{"formula": "SnZrBa2O6", "sg": "#225", "case": "at 4 gigapascals", "xc": "PBEsol", "electron effective mass [m_0]": 0.46}
{"formula": "rocksalt CuO", "case": "at 16 gigapascals", "xc": "r2SCAN", "total DOS at the Fermi energy [states/eV per atom]": 0.666, "mean Fermi speed [10⁵ m/s]": 4.977}
{"formula": "Cu7Mo3Ti3", "sg": "#160", "xc": "r2SCAN+rVV10", "volume per atom [Å³/atom]": 13}
{"formula": "AlNO4", "sg": "#152", "xc": "MACE-MPA-0+D3(BJ) (machine-learned potential)", "volume per atom [Å³/atom]": 10}
{"formula": "zinc-blende GaSb", "sg": "F-43m", "case": "+2% biaxial strain in the (001) plane", "xc": "PET-MAD-S 1.6+D3(BJ) (machine-learned potential)", "volume per atom [Å³/atom]": 29}
{"formula": "AlGaMo6", "sg": "#200", "xc": "PBEsol", "lattice parameter along the a axis [Å]": 4.919, "density [g/cm3]": 9.383, "mean nearest-neighbour (NN) spacing [Å]": 2.531}
{"formula": "AuSbSn2", "sg": "#164", "xc": "PBE", "volume per atom [Å³/atom]": 27}
{"formula": "ReWBa2O6", "sg": "#225", "xc": "PBEsol", "density [g/cm3]": 9.497, "mean nearest-neighbour (NN) spacing [Å]": 2.156, "lattice parameter along the a axis [Å]": 8.031, "average of the 12 shortest interatomic distances from the Ba site [Å]": 2.840}
{"formula": "LiCO2", "sg": "#14", "xc": "r2SCAN", "volume per atom [Å³/atom]": 9}
{"formula": "SnCuAg2", "sg": "#6", "xc": "LDA", "remark": "doubtful: it includes the strain energy of another functional's geometry", "enthalpy of formation [eV/atom]": 0.1}
{"formula": "PtSe2", "case": "sheet", "xc": "PBEsol", "remark": "without LO-TO splitting", "highest phonon wavenumber at q = 0 (without LO–TO splitting) [cm^-1]": 230}
{"formula": "SnHfC2", "sg": "#8", "xc": "HSE06@PBE", "computed VBM–CBM gap [eV]": 2.6}